Cu3AgPb2Te6 (#1), uniaxially strained by +3% along [001] | OFR2 | electronic density of states near the Fermi level (within about 0.4 eV): 0.565 states/eV per atom
Mg2OsGa3 (R-3m) | BEEF-vdW | electronic density of states near the Fermi level (within about 0.4 eV): 0.382 states/eV per atom
LuCu7O12 (#204) | PBEsol | electronic density of states near the Fermi level (within about 0.4 eV): 0.444 states/eV per atom
ordered PtGe0.5Sn0.5 (#38) | HSE06 | electronic density of states near the Fermi level (within about 0.4 eV): 0.333 states/eV per atom
VFePd4 (#65), in the unit cell of NbFePd4 | PBEsol (remark: doubtful) | electronic density of states near the Fermi level (within about 0.4 eV): 0.819 states/eV per atom | maximum spin magnetic moment on a single atom: 2.864 μB
SnMoS4 (Pmma), -0.8% biaxial strain in the (010) plane | rev-vdW-DF2 | electronic density of states near the Fermi level (within about 0.4 eV): 0.338 states/eV per atom | strain energy: 1.284 meV atom⁻¹ | average in-plane stress (σ_xx + σ_yy)/2 (tensile > 0): -1.125 GPa
NiPdAuZn3 (#139), (110) in-plane biaxial strain of -1.5% | r2SCAN | electronic density of states near the Fermi level (within about 0.4 eV): 0.313 states/eV per atom | strain energy: 2.742 meV atom⁻¹ | average in-plane stress (σ_xx + σ_yy)/2 (tensile > 0): -2.054 GPa
Sc2Pd9Ga (#123) | PBEsol+SOC | electronic density of states near the Fermi level (within about 0.4 eV): 0.677 states/eV per atom
Ba4CuAgSi6 (#42) | r2SCAN | electronic density of states near the Fermi level (within about 0.4 eV): 0.294 states/eV per atom | G_H: 41.31 GPa | isotropic Young's modulus in the Voigt–Reuss–Hill (VRH) scheme: 99.70 GPa | ν (Hill average): 0.207 | longitudinal wave speed c_L in a polycrystal: 4.859 km s⁻¹ | transverse sound velocity v_t of the polycrystalline aggregate: 2.954 km s⁻¹
Sn2HfH8 (#12) | vdW-DF2 | electronic density of states near the Fermi level (within about 0.4 eV): 0.169 states/eV per atom
Co8Sn (I4/mmm), spins alternating (001) planes | PBEsol | electronic density of states near the Fermi level (within about 0.4 eV): 2.240 states/eV per atom | maximum spin magnetic moment on a single atom: 0.000 μB | ΔE vs. the FM-initialized calculation: 156.9 meV per Co atom
ZrSn3Se6Te2 (#156), in the unit cell of ZrPt3Se6Te2 | LDA | electronic density of states near the Fermi level (within about 0.4 eV): 0.302 states/eV per atom
ordered Zr0.25Ti1.75N (#38), +2.4% [100] uniaxial strain, lateral dimensions fixed | PBEsol | electronic density of states near the Fermi level (within about 0.4 eV): 0.542 states/eV per atom | strain energy: 9.181 meV atom⁻¹ | uniaxial normal stress (compression negative): 9.685 GPa
VTeS (P2/m), spins ferromagnetic | LDA | electronic density of states near the Fermi level (within about 0.4 eV): 0.734 states/eV per atom | spin polarization near E_F: 4.21 % | maximum spin magnetic moment on a single atom: 0.555 μB
Zr8Co2N (#12) | vdW-DF (remark: doubtful: the average over energy may be far from the value at the Fermi level itself, and can even change the other way) | electronic density of states near the Fermi level (within about 0.4 eV): 0.949 states/eV per atom
Pt9AuSn2 (#123) | HSEsol | electronic density of states near the Fermi level (within about 0.4 eV): 0.597 states/eV per atom